Calculated properties

[r2SCAN+rVV10] shorted metal-ferroelectric-metal structure of Pca2_1 Hf0.5Zr0.5O2(001) with Ti-terminated TiN(111) as top and bottom electrodes, 8 cation planes thick, ordered alloy, rock-salt TiN strained to fit the film, abrupt single-domain model, polarization counted from cubic fluorite, with 1 O added for each outermost cation at its top interface, polarized toward the top interface, planes counted from the interface that the polarization points away from (remark: not checked against measurements): out-of-plane polar cation–anion displacement in cation layer 8 = 0.08 Å
[r2SCAN+rVV10] a shorted capacitor of polar (Pca21) Hf0.5Zr0.5O2 (001) between Mo(110) electrodes, 8 cation planes thick, ordered alloy, bcc Mo strained to fit the film, abrupt single-domain model, polarization counted from cubic fluorite, with 1/2 O added and 1/2 H added for each outermost cation at its top interface, polarized toward the top interface, planes counted from the interface that the polarization points away from (remark: not checked against measurements): out-of-plane polar cation–anion displacement in cation layer 8 = 0.29 Å
[r2SCAN+rVV10] (0001)-oriented wurtzite Al0.67Sc0.33N between shorted (111)-oriented aluminum electrodes, 8 cation planes thick, ordered alloy with zigzag chains of the rarer cation, fcc Al strained to fit the film, abrupt single-domain model, with 1/3 N removed for each outermost cation at its top interface, polarized away from the top interface, planes counted from the interface that the polarization points away from (remark: not checked against measurements): out-of-plane polar cation–anion displacement in cation layer 8 = 0.55 Å
[r2SCAN+rVV10] (0001)-oriented wurtzite Al0.67Sc0.33N between shorted (111)-oriented platinum electrodes, 8 cation planes thick, ordered alloy with zigzag chains of the rarer cation, fcc Pt strained to fit the film, abrupt single-domain model, with 1/3 N removed for each outermost cation at its top interface, polarized away from the top interface, planes counted from the interface that the polarization points away from (remark: not checked against measurements): out-of-plane polar cation–anion displacement in cation layer 8 = 0.57 Å